Calculated properties

Task: estimate the PET-OMat-S (machine-learned potential) result for a (10-11)-oriented surface of Ti7Cr6 in No. 166 (film thickness 8.2 Å).
Answer: γ_surf 2.20 J/m^2

Task: estimate the DFT-PBEsol result for the neutral In vacancy (site 2 of 4) in In6N2P3As in No. 8 (supercell size: 36 atoms) (remark: doubtful: the moment doesn't fit the electron count, so bands are partly filled on this k-mesh).
Answer: net spin magnetization integrated over the cell 0.664 μB and maximum atom-resolved spin moment 0.033 μB

Task: estimate the TM result for a Cu-for-Co substitution (next to 12 Co) in IrCo7 in No. 225 (1 in every 28 substituted) (remark: doubtful: it includes the strain energy of another functional's geometry).
Answer: substitutional energy 0.26 eV

Q: What does DFT-r2SCAN give for a Ni-for-Au substitution in CaLaAuZn in No. 216 (1 in every 8 substituted)?
A: The unit-cell parameter a is 7.367 Å, the average distance from the dopant site to its 8 nearest neighbors is 3.134 Å and the volumetric strain based on volume per atom is -1.065 %.

Task: estimate the DFT-PBEsol result for PrY3Cu8P8 in I4mm.
Answer: formation energy from the elements -0.70 eV atom⁻¹

Task: estimate the PET-MAD-S 1.6 (machine-learned potential) result for CaVB4 in No. 191 (remark: without LO-TO splitting).
Answer: ω_max(Γ) 766 cm^-1

Q: What does rev-vdW-DF2 give for an Au-for-Ni substitution in L12 Ni3Fe (1 in every 24 substituted)?
A: The density of states within about 0.4 eV of the Fermi energy is 0.974 states/eV per atom, the spin polarization ratio near the Fermi energy is -63.47 %, the net spin magnetization integrated over the cell is 36.72 μB and the maximum atom-resolved spin moment is 2.859 μB.

Q: What does DFT-r2SCAN give for a P-for-C substitution (site 2 of 2) in Hf5C3Sn2 in No. 12 (1 in every 9 substituted)?
A: The density of states within about 0.4 eV of the Fermi energy is 0.300 states/eV per atom.

Q: What does HSE06+D3(BJ) give for a Cl-for-Se substitution (site 2 of 3) in Pd3NiSe8 in No. 12 (1 in every 24 substituted)?
A: The density of states within about 0.4 eV of the Fermi energy is 0.312 states/eV per atom.

Task: estimate the MS1 result for the neutral Mg vacancy (site 1 of 2) in MgCd2Te3 in No. 156 (36-atom supercell, referenced to the pure elements) (remark: doubtful: it includes the strain energy of another functional's geometry).
Answer: E_f 4.12 eV

Task: estimate the HSE03 result for RhNiP in No. 189.
Answer: calculated band gap 0.00 eV

Task: estimate the r²SCAN+D3(BJ)+SOC result for a Lu-for-Sc substitution in CaScZn4 in No. 216 (1 in every 4 substituted).
Answer: substitutional energy 0.03 eV